{"compound": "polar orthorhombic (Pca21) HfO2 with Lu on 6.25% of the cation sites and compensating vacancies on 1.56% of the O sites", "system": "(111) film at 0% biaxial strain, one quasi-random Hf30Lu2O63 cell, uniform polarization reversal with oxygen crossing the cation planes, through Pbcm", "method": "r2SCAN", "remark": "not checked against measurements", "polarization switching barrier [meV per formula unit]": 181.1, "energy of the polarization-reversed state with respect to the starting state, for a fixed dopant arrangement [meV per formula unit]": 2.6, "half of the polarisation reversal 2P_s along the c-axis [μC/cm2]": 68.3}
{"compound": "(Zn, Zr)-codoped w-AlN with Zn on 8.33% and Zr on 8.33% of cation sites", "system": "film orientation (0001), biaxial strain -3%, one Al40Zn4Zr4N48 SQS, switching path: uniform, via layered hexagonal", "method": "r2SCAN", "remark": "not checked against measurements", "polarization switching barrier [meV per formula unit]": 581.4, "energy of the polarization-reversed state with respect to the starting state, for a fixed dopant arrangement [meV per formula unit]": 5.3, "half of the polarisation reversal 2P_s along the c-axis [μC/cm2]": 141.0}
{"compound": "Pca21 HfO2 with N replacing 3.12% of the anions and F replacing 3.12% of the anions", "system": "lowest unconstrained ferroelectric switching pathway identified for 32 f.u., Hf32O60N2F2 supercell, zero external stress", "method": "r²SCAN+rVV10", "remark": "not checked against measurements", "polarization switching barrier [meV per formula unit]": 62.8}
{"compound": "polar orthorhombic (Pca21) Hf0.5Zr0.5O2 with N on 1.56% of the anion sites and F on 1.56% of the anion sites", "system": "stress-free, one quasi-random Hf16Zr16O62NF cell, lowest unconstrained path found for polarization reversal in 32 formula units", "method": "r²SCAN+rVV10", "remark": "not checked against measurements", "polarization switching barrier [meV per formula unit]": 55.5}
{"compound": "(Ca, Sn)-codoped w-AlN with Ca on 16.7% and Sn on 16.7% of cation sites", "system": "unstressed, one Al32Ca8Sn8N48 SQS, uniform polarity inversion across the flat-layer hexagonal state", "method": "HSE06 on r²SCAN+rVV10 geometries", "remark": "not checked against measurements", "polarization switching barrier [meV per formula unit]": 253.6}
{"compound": "wurtzite-type ZnS with calcium substituted on 4.17% of the cation sites", "system": "unstressed, one Zn46Ca2S48 SQS, uniform polarity inversion across the flat-layer hexagonal state", "method": "HSE06 on r²SCAN+rVV10 geometries", "remark": "not checked against measurements", "polarization switching barrier [meV per formula unit]": 307.6}
{"compound": "(Ga, Y)-codoped w-AlN with Ga on 4.17% and Y on 4.17% of cation sites", "system": "σ = 0, Al44Ga2Y2N48 SQS (one configuration), lowest path found for P reversal of 48 f.u., no constraint on the path", "method": "PBEsol", "remark": "not checked against measurements", "polarization switching barrier [meV per formula unit]": 83.9}
{"compound": "Nd-doped polar orthorhombic HfO2 (Pca2₁) with Nd on 6.25% of cation sites and charge-compensating vacancies on 1.56% of O sites", "system": "(111) layer under equibiaxial strain of 0%, one Hf30Nd2O63 special quasi-random cell, domain-wall-free switching through Pbcm with oxygen displaced across the cation layers", "method": "PBEsol", "remark": "not checked against measurements", "polarization switching barrier [meV per formula unit]": 154.7, "energy of the polarization-reversed state with respect to the starting state, for a fixed dopant arrangement [meV per formula unit]": 4.4, "half of the polarisation reversal 2P_s along the c-axis [μC/cm2]": 66.7}